Within SevenNet-l3i5 (machine-learned potential), tetragonal NbPd8 (I4/mmm, tetragonal) is found to have a volume of 16 Å³/atom.